First-principles data

Formula & Space group & Case & Theory & Remark & Result \\
\hline
Sr2Bi3 & Immm & - & r²SCAN & without LO-TO splitting & highest zone-center phonon 125 cm⁻¹ \\
CaCu$_{2}$O$_{4}$ & I4$_{1}$/a & Sr substituting for Ca, 1 in 4 & HSE06 & - & calculated widest gap near the Fermi level 2.188 eV; calculated gap between filled and empty levels 2.188 eV \\
Fr$_{3}$OI & P6$_{3}$/mmc & (10-10) surface plane, 21.1 Å film & PBEsol & - & ionization energy 3.4 eV \\
In3GaTe2Se2 & Pm & sheet, 2 layers & HSE12 & - & calculated band gap 1.7 eV \\
Rb$_{2}$K$_{2}$OBr$_{2}$ & I4/mmm & - & r2SCAN+D4 & - & electron effective mass 0.40 electron masses \\
Cs3Rb2AuBiSb & R3m & - & PBEsol & - & bulk modulus 15 GPa \\
CsTaAs$_{2}$O$_{8}$ & C2/m & - & mTASK & doubtful & hole mass (harmonic mean over directions) 5.377 m_e \\
Ti$_{5}$Mo & P-1 & neutral Mo monovacancy, 36-atom cell, Mo-rich & rMS-RPBEl & doubtful: it includes the strain energy of another functional's geometry & formation energy 2.4 eV \\